DFT results

CrLiRb₂I₆(10-10) surface (P-3m1), slab thickness = 20.5 Å by HISS → electron affinity 3.90 eV
Al₄GaPSb₄(100) surface (Imm2), slab thickness = 4.3 Å by r2SCAN meta-GGA → electron affinity 3.67 eV
H₃OBr, neutral Br monovacancy (V_Br) in a sheet, 35 atoms per supercell by r2SCAN+D3(BJ)-ATM (remark: doubtful) → electron affinity 2.82 eV
CaBaGe(100) surface (Pnma), slab thickness = 4.2 Å by HSE06 hybrid DFT → electron affinity 1.94 eV
YSeO₃F(010) surface (P2₁/m), slab thickness = 10.5 Å by r2SCAN meta-GGA → electron affinity 2.64 eV
KAlS2 (C2/c), (001) surface, 5.1 Å film by HSE06 hybrid DFT (remark: doubtful: the cells may differ in a second way, such as a distortion that only some of them made, so their differences needn't come from the stated change) → electron affinity 1.85 eV
TlLiKSb(11-20) surface (R3m), slab thickness = 9.4 Å by HSE12 → electron affinity 2.68 eV
In₂BiSb₃Te₉ (Cm), atomically thin sheet, thickness 1 layer by rVV10 → electron affinity 4.90 eV
SiGe₂N₄(010) surface (P2₁/m), slab thickness = 4.5 Å by DFT (PBEsol) → electron affinity 5.53 eV
SbSe₂ (C2/m), atomically thin sheet, thickness 1 layer by DFT-LDA → electron affinity 4.28 eV
Al₃PAs₂(010) surface (Cmc2₁), slab thickness = 10.3 Å by HSE06 hybrid DFT → electron affinity 3.62 eV
TaNiO₄(110) surface (I4₁md), slab thickness = 4.6 Å by SOGGA → electron affinity 6.50 eV
Tl4SSe (C2/m), (010) surface, 4.4 Å film by vdW-DF2 → electron affinity 3.71 eV
Cd₆SSe₄Te(100) surface (C2), slab thickness = 6.5 Å by DFT-LDA → electron affinity 4.29 eV
HgCdTe₂ (P2₁/c), atomically thin sheet, 2-layer by GAM → electron affinity 4.27 eV
BaO, (10-10)-oriented film, thickness of about 8 Å, with substitution of the outermost Ba by Pb by rev-vdW-DF2 → electron affinity 3.12 eV
PtNaCsAs₂(100) surface (Cmcm), slab thickness = 6.8 Å by r2SCAN meta-GGA → electron affinity 0.73 eV
TlSe-type InTlTe₂(101) surface (I4/mcm), slab thickness = 10.8 Å by DFT-LDA → electron affinity 4.36 eV
Cu₂SiTe₃(100) surface (Imm2), slab thickness = 4.2 Å by r2SCAN meta-GGA → electron affinity 3.87 eV
Ge₃C₂(110) surface (Imm2), slab thickness = 8.1 Å by DFT (PBEsol) → electron affinity 4.56 eV
Hf2ZrS4Se2 (Cm), sheet, 1 layer by rVV10 → electron affinity 5.19 eV
AlYO₃, (010)-oriented film, ~11 Å thick, indexed on the ordered crystal's axes, outermost O replaced by S by vdW-DF3-opt1 → electron affinity 4.56 eV
CrSCl (P3m1), atomically thin sheet, 3-layer by DFT-LDA (remark: doubtful) → electron affinity 5.99 eV
AgScSe₂(010) surface (P2₁2₁2₁), slab thickness = 9.8 Å by r2SCAN meta-GGA → electron affinity 4.31 eV